Simulation summary

- Sc$_4$Al$_3$N$_7$ (No. 166), (0001)-plane biaxial strain: -1.5%: PET-MAD-S 1.6 (machine-learned potential) volume 9.7 Å³ per atom
- TaW$_2$N$_3$ (No. 190): r2SCAN (remark: doubtful: it includes the strain energy of another functional's geometry) formation energy per atom -0.58 eV/atom